Calculated properties

compound & symmetry & case & functional & formation energy from the elements [eV/atom] \\
\hline
TaNbW$_{2}$ & C2/m & C2/m order with 44% unlike pairs & PBE & -0.06 \\